According to DFT (PBEsol), tetragonal Ti2NbBi (space group P42/mmc) has an enthalpy of formation of -0.11 eV per atom.
According to r2SCAN meta-GGA, hexagonal Ti5Si3N (space group P63/mcm) has an enthalpy of formation of -1.10 eV per atom.